DFT results

IrRh<sub>5</sub>B<sub>4</sub> (space group C2/m) by r²SCAN -> mean interband ε2 from 800 to 2500 nm 34
LaRh2SnGe (space group P4/nmm) by r²SCAN -> computed band gap 0.00 eV
C33H24N4 (space group P1) by r2SCAN+rVV10 -> electron density of states mass 2.5 m_e, effective density of conduction states at 300 K 1e+20 per cm³, distance to the next conduction band 0.11 eV, hole mass 4.0 m_e, hole density of states mass 4.8 m_e, effective density of valence states at 300 K 2.6e+20 per cm³
Tm<sub>3</sub>Li<sub>2</sub>Ge<sub>3</sub> (space group Cmcm) by r²SCAN -> shear modulus 50.7 GPa, Young's modulus 121 GPa, Poisson ratio 0.20, density 7.66 g/cm³, hydrostatic bulk modulus 62.8 GPa, universal anisotropy index 1.0
Nb5Ru6Cu (space group Immm) by r²SCAN -> nearest neighbours (Nb–Ru) 2.62 Å, nearest neighbours (Ru–Cu) 2.70 Å
3R-calcium digermanide (space group R-3m) by r²SCAN (remark: metallic, and in good metals electrons carry most of the heat) -> electronic thermal conductivity by Wiedemann Franz at 300 K 14 W/(m K), bulk over shear modulus 1.26, longitudinal sound speed 5.24 km/s, transverse sound speed 3.26 km/s, mean sound speed 3.59 km/s, Debye temperature 371 K, minimum lattice thermal conductivity 0.79 W/(m K)
In<sub>7</sub>Ni<sub>4</sub>La<sub>3</sub> (space group C2/m) by r²SCAN -> energy of formation -0.46 eV/atom
Ag<sub>4</sub>Sc (space group I4/mmm) by r²SCAN -> wavelength (dip in reflectance) 600 nm, reflectance (dip in reflectance) 50 %